Calculated properties

With GGA-PBE, we obtain for CdZn3Te4 (space group Amm2) (+1.6% uniaxial strain along [001]) an energy relative to the unstrained cell of 0.832 meV/atom and a uniaxial stress, positive in tension of 0.577 GPa.
Calculations on niobium dioxide (space group I4_1/amd) with GGA-PBE yield a formation energy of -2.57 eV/atom. Measurements on NbO2 (I41/a) find a formation enthalpy of -799 kJ/mol (298 K).
With HSE03, we obtain for Mg2CdZn3O6 (space group R3) ([0001] axis strained uniaxially by +1.2%) a calculated band gap of 2.68 eV.
With GFN1-xTB (tight binding), we obtain for an atomically thin sheet of ordered WSe1.5S0.5 (+2.4% in-plane biaxial strain) an energy relative to the unstrained cell of 13.44 meV/atom and a mean in-plane stress, positive in tension of 2.779 N/m.